Calculated properties

HSE06 hybrid DFT run on BN in F-43m, N-site Si (remark: this charge state isn't settled) finished: minimum Si–B interatomic distance in charge state -1 = 1.78 angstrom, magnitude of the Si displacement from its lattice site for defect charge -1 = 0.00 angstrom